DFT results

Calculations on a Zn atom (bonded to 4 O; 3.18 Å from the defect) at interstitial H (charge -1; as a hydroxyl; nearest metals Ga at 2.3 Å, Ga at 2.3 Å, Zn at 2.4 Å, Zn at 2.5 Å and In at 3.2 Å) in amorphous phase of InGaZnO4 (270 K/ps quench) with LAK on r2SCAN geometries (remark: such values missed their lab check; a learned potential made the glass; metals trap two of the electrons, and in HSE06 such forms are almost never as stable as charge +1; includes a lasting rearrangement of the glass) yield a ⁶⁷Zn quadrupole coupling constant (C_Q) of -21.0 MHz.
Calculations on a Zn atom (bonded to 5 O; 3.45 Å from the defect) at an O vacancy (charge +2; the missing O was bonded to 2 In and 2 Zn; nearest metals Zn at 2.0 Å, Zn at 2.4 Å, In at 2.4 Å, In at 2.7 Å and Zn at 3.0 Å) in amorphous indium gallium zinc oxide with an atomic ratio of In:Ga:Zn = 5:1:6 with DFT (r2SCAN) (remark: such values missed their lab check; a learned potential made the glass) yield a ⁶⁷Zn quadrupole coupling constant (C_Q) of -18.4 MHz and an EFG asymmetry parameter η of 0.35.
Calculations on a Zn atom (bonded to 4 O at 1.88 to 2.04 Å) in amorphous indium gallium zinc oxide with an atomic ratio of In:Ga:Zn = 1:1:2 (pristine structure from quench run 3) with HSE06 on r2SCAN geometries (remark: such values missed their lab check; a learned potential made the glass) yield a ⁶⁷Zn quadrupole coupling constant (C_Q) of 23.1 MHz.